Computed values

compound	space group	theory	V/N [A^3/atom]
tetragonal Ga2Ca4N	I4_1/amd	PET-OMAD-S (machine-learned potential)	22
Ta7Cr6	R-3m	r²SCAN+rVV10	15
Ba4PdRh7Cd4	Cm	r²SCAN	26
monoclinic Cd5STeSe3	Pm	Stillinger-Weber (force field)	28
monoclinic Co2Ir3Ru2	C2/m	PET-OMat-S (machine-learned potential)	13
Zr4VCN4	I4mm	r²SCAN	12
monoclinic Zn4HgS4Te	Cm	PBEsol	22
rhombohedral TiRb2KCl6	R-3	r²SCAN	30
monoclinic PdPtHf2Ge2	Cm	r²SCAN	19
trigonal BSe	P-3m1	rVV10	17
IrI3	C2/m	rVV10	34
orthorhombic AlPd2	Pnma	r²SCAN+rVV10	14
monoclinic WCr3V8	C2/m	PBEsol	13
Ti2AgAl3	P3m1	r²SCAN	17
orthorhombic Si4CGe3	Pmm2	r²SCAN	18
rhombohedral TaCaN2	R-3m	PBEsol	12